Calculated properties

Within r2SCAN+U, BeCu24Dy4Na3O32 (R3) (remark: 4f moments left out) is found to have a largest atomic moment of 0.59 μB, a magnetisation of 0.00 T and a lead of parallel spins over the best other order of -53 meV per magnetic atom.
MoV4Ni2O15 (C2/m) was studied in r2SCAN+U+rVV10 (remark: the magnetic order is undecided), where its largest atomic moment equals 1.68 μB, its magnetisation equals 0.00 T and its lead of parallel spins over the best other order equals -1 meV per magnetic atom.